Calculated properties

## CuGa3P2Se2 (space group P-4m2), temperature: 300, bands: hse06, carriers: electrons, doping: 19
strained cells' stresses (r²SCAN+rVV10) results
longitudinal elastic constant c_l (input to AMSET): 139 GPa

## InKBr4 (space group Pnna, no. 52)
r²SCANh results
E_form: -1.40 eV atom⁻¹

## AlDyO3 (space group Pnma, no. 62)
r²SCAN0, of the electrons alone, at long wavelengths results
birefringence Δn: 0.027
refr. index: 1.895

## AgCuAl2Te2Se2 (space group C2)
Boltzmann equation in r²SCAN+rVV10 results
wave-like tunneling fraction of the lattice thermal conductivity at room temperature from the Boltzmann transport equation with r2SCAN: 5.23 %
lattice thermal conductivity anisotropy κ_max/κ_min at room temperature (dispersion-corrected r2SCAN): 1.44
lattice thermal conductivity along the least conductive direction at room temperature (dispersion-corrected r2SCAN): 1.52 W/m-K
mean relative phonon linewidth at room temperature (dispersion-corrected r2SCAN): 2.8 %
direction-averaged lattice contribution to the thermal conductivity at room temperature from Boltzmann transport theory at the r2SCAN level: 1.83 W/m-K

## BiAg2O3 (space group Pnn2, no. 34)
DFT (r2SCAN) results
clamped-ion dielectric permittivity ε(∞): 8.47
min ω_opt(Γ): 21 cm-1
highest zone-centre vibrational frequency including the LO shift: 513 cm-1

## Fe8O9 (space group P-1, no. 2)
derived from displacements and Berry phases for the dielectric response (r²SCAN+U) results
mean wavenumber of the polar vibrational modes: 286 cm-1

## LaAsO3 (space group P21/m, no. 11)
G0W0@r²SCAN, with spin-orbit coupling where it matters, averaged at 300 K, over all directions results
direction-averaged hole mass from G0W0: 1.31 mₑ

## PdSr2O3 (space group Immm, no. 71)
r²SCAN+rVV10 results
remark: or more
largest principal effective mass of holes: 50 mₑ